formula & system & method & remark & transition level (+/-) below E$_c$ [eV] \\
\hline
Cl_O in amorphous In-Zn oxide (In:Zn = 1:3) & local environment of the original O: three In–O bonds (2.08, 2.11, 2.35 Å), one Zn–O bond (2.15 Å) & DD-PBE0 & a learned potential made the glass; not checked against measurements; one site in one model & -1.24 \\
F on O's site in amorphous In-Ga oxide (In:Ga = 1:5) & at an O site originally bonded to Ga at 1.85 Å, Ga at 1.87 Å, Ga at 1.95 Å & DD-PBE0 & a learned potential made the glass; not checked against measurements; one site in one model; may include the glass's own relaxation; the ion has left its site, so it's more like an interstitial near a neutral vacancy & 0.10 \\